Simulation summary

Formula, Space group, System, Method, Remark, Mass-weighted displacement ΔQ between charge states -1 and -2 [amu^½ Å], ΔR_max between charge states -1 and -2 [angstrom]
HfZrO4, Pc, "vacancy of O next to a vacancy of O, on the O site with 2 Hf + 2 Zr neighbours at a mean 2.19 Å and the O site with 2 Hf + 2 Zr neighbours at a mean 2.19 Å, net spin 1 μB at charge -1 and 0 μB at charge -2, in a metastable form at charge -2", DD-r2SCAN, one charge is never the lowest (negative U), 2.03, 0.13
anatase TiO2, I41/amd, "Mn-for-Ti substitution, total magnetic moment 4 μB for q = -1 and 5 μB for q = -2", HSE06, -, 2.40, 0.31